Relaxed structures from a DFT study of Cu substituting for Ta at the (11-22) twin boundary in WC-type TaN

They can include metastable forms and reference structures, such as a clean host or a free molecule. Learned potentials proposed many of the starting structures, and made any amorphous part.

A slab (CuN104Ta103, net moment 1 μB), relaxed in r2SCAN with the first 24 atoms held:
208
Lattice="5.0862 8.2328 0 -5.0862 8.2328 0 0 0 39.57" pbc="T T F"
Ta 0.494 4.052 17.817
Ta -4.592 8.169 17.817
Ta 0.494 8.169 17.817
Ta 0.494 12.285 17.817
N -2.828 4.882 18.742
N 2.258 4.882 18.742
N -2.828 8.999 18.742
N 2.258 8.998 18.742
Ta -1.891 7.058 18.809
Ta 3.195 7.058 18.809
Ta -1.891 11.175 18.809
Ta 3.195 11.174 18.809
Ta 1.895 5 20.758
N -2.254 6.94 20.825
N 2.832 6.94 20.825
Ta -3.191 9.116 20.758
Ta 1.895 9.116 20.758
N -2.254 11.057 20.825
N 2.832 11.057 20.825
Ta 1.895 13.233 20.758
Ta -0.491 1.994 21.75
Ta -0.491 6.11 21.75
Ta -0.491 10.227 21.75
Ta -0.491 14.343 21.75
N -2.817 5.464 6.509
N 2.269 5.464 6.509
Ta -1.995 7.279 6.532
Ta 3.091 7.279 6.532
N -2.822 9.585 6.51
N 2.264 9.585 6.51
Ta -2.003 11.404 6.534
Ta 3.083 11.404 6.534
Ta 0.485 2.138 7.466
Ta 0.482 6.253 7.466
Ta 0.485 10.371 7.466
Ta 0.482 14.485 7.466
N -0.374 4.226 7.596
N -0.374 8.34 7.594
N 4.713 8.34 7.594
N -0.374 12.459 7.596
Ta -2.033 5.249 8.525
Ta 3.053 5.249 8.525
N -2.865 7.312 8.509
N 2.221 7.312 8.509
Ta -2.033 9.366 8.521
Ta 3.053 9.366 8.521
N -2.867 11.429 8.511
N 2.22 11.429 8.511
N -0.323 2.121 9.544
Ta 0.502 4.173 9.543
N -0.323 6.238 9.544
Ta -4.583 8.29 9.542
Ta 0.503 8.29 9.542
N -0.323 10.354 9.544
Ta 0.502 12.406 9.543
N -0.323 14.471 9.544
N -2.877 5.196 10.588
N 2.209 5.196 10.588
Ta -2.034 7.246 10.588
Ta 3.052 7.246 10.588
N -2.877 9.312 10.587
N 2.209 9.312 10.587
Ta -2.034 11.362 10.588
Ta 3.052 11.362 10.588
Ta 0.512 2.082 11.607
N -0.336 4.143 11.611
Ta 0.513 6.199 11.607
N -0.336 8.259 11.61
N 4.75 8.259 11.61
Ta 0.512 10.315 11.607
N -0.336 12.376 11.611
Ta 0.512 14.432 11.607
Ta -2.031 5.151 12.64
Ta 3.056 5.151 12.64
N -2.88 7.209 12.643
N 2.206 7.209 12.643
Ta -2.031 9.267 12.64
Ta 3.055 9.267 12.64
N -2.88 11.325 12.643
N 2.206 11.325 12.643
N -0.336 2.043 13.67
Ta 0.512 4.104 13.669
N -0.336 6.159 13.67
Ta -4.574 8.22 13.669
Ta 0.512 8.22 13.669
N -0.336 10.276 13.67
Ta 0.512 12.337 13.669
N -0.336 14.392 13.67
N -2.878 5.107 14.697
N 2.208 5.107 14.697
Ta -2.036 7.169 14.697
Ta 3.05 7.169 14.697
N -2.878 9.223 14.697
N 2.208 9.223 14.697
Ta -2.036 11.286 14.697
Ta 3.05 11.286 14.697
Ta 0.505 2.013 15.731
N -0.322 4.064 15.734
Ta 0.505 6.129 15.731
N -0.322 8.18 15.734
N 4.764 8.18 15.734
Ta 0.505 10.245 15.731
N -0.322 12.297 15.734
Ta 0.505 14.362 15.731
Ta -2.024 5.053 16.756
Ta 3.063 5.053 16.756
N -2.879 7.103 16.781
N 2.207 7.103 16.78
Ta -2.024 9.17 16.756
Ta 3.062 9.17 16.756
N -2.879 11.219 16.78
N 2.207 11.219 16.781
N -0.357 1.932 17.662
N -0.357 6.049 17.662
N -0.357 10.165 17.662
N -0.357 14.282 17.662
N 0.361 3.99 21.905
N -4.725 8.106 21.905
N 0.361 8.107 21.905
N 0.361 12.223 21.906
N -2.204 5.045 22.786
N 2.882 5.044 22.787
Ta -3.059 7.112 22.811
Ta 2.027 7.111 22.811
N -2.204 9.161 22.786
N 2.882 9.161 22.786
Ta -3.059 11.228 22.811
Ta 2.027 11.228 22.811
N 0.325 2.006 23.833
Ta -0.502 4.071 23.835
N 0.325 6.123 23.832
Ta -0.502 8.188 23.835
Ta 4.584 8.186 23.836
N 0.325 10.239 23.834
Ta -0.502 12.303 23.837
N 0.324 14.355 23.834
Ta -3.048 5.112 24.871
Ta 2.039 5.11 24.872
N -2.206 7.166 24.869
N 2.882 7.163 24.869
Ta -3.047 9.228 24.871
Ta 2.039 9.228 24.87
N -2.205 11.281 24.871
N 2.881 11.283 24.869
Ta -0.509 2.047 25.897
N 0.34 4.102 25.897
Ta -0.509 6.164 25.896
N -4.748 8.218 25.896
N 0.34 8.219 25.894
Ta -0.51 10.278 25.901
N 0.337 12.334 25.904
Ta -0.51 14.393 25.901
N 2.886 5.146 26.93
N -2.202 5.157 26.923
Ta -3.054 7.212 26.926
Ta 2.036 7.207 26.922
N -2.204 9.27 26.923
N 2.883 9.27 26.919
Ta -3.051 11.324 26.93
Ta 2.033 11.329 26.924
N 0.339 2.087 27.954
Ta -0.508 4.151 27.958
N 0.337 6.198 27.953
Ta -0.499 8.258 27.958
Ta 4.575 8.257 27.958
N 0.337 10.315 27.967
Ta -0.513 12.361 27.976
N 0.335 14.432 27.959
Ta -3.048 5.206 28.976
Ta 2.029 5.195 28.985
N -2.199 7.259 28.995
N 2.876 7.26 28.986
Ta -3.053 9.306 28.986
Ta 2.03 9.306 28.964
N -2.201 11.359 28.987
N 2.884 11.388 28.958
N 0.389 8.288 29.924
Ta -0.502 2.124 30.011
N 0.323 4.185 30.012
Ta -0.482 6.262 30.041
N -4.773 8.292 30.023
N 0.317 12.417 30.017
Ta -0.518 14.472 30.025
Ta -0.497 10.281 30.089
N -2.312 9.402 31.037
N 2.865 9.417 31.037
Ta -3.057 11.424 31.026
Ta 2.05 11.461 31.003
N -2.215 5.27 31.052
N 2.862 5.272 31.066
Ta -3.064 7.316 31.063
Ta 1.995 7.336 31.052
N 0.467 6.172 31.942
N 0.373 2.159 31.993
N 0.43 10.498 31.989
N 0.351 14.519 31.958
Ta -0.469 4.19 32.11
Ta 4.552 8.322 32.083
Ta -0.459 12.426 32.096
Ta 1.989 5.186 33.042
Ta -3.085 5.263 33.031
Cu -0.788 7.048 32.974
N 2.78 7.669 33.021
Ta -3.052 9.365 32.956
Ta 1.964 9.604 33.004
N 2.835 11.572 33.033
N -2.258 11.614 33.052
N -2.592 7.436 33.215
